Simulation summary

amorphous InGaZnO_x (In/Ga/Zn molar ratio 2/1/1), Zn atom (bonded to 4 O at 1.86 to 2.11 Å), quenched structure 3, no defects by LAK on r²SCAN geometries (remark: such values missed their lab check; a learned potential made the glass; the sign means little, as η is near 1) -> ⁶⁷Zn quadrupolar coupling constant C_Q -26.2 MHz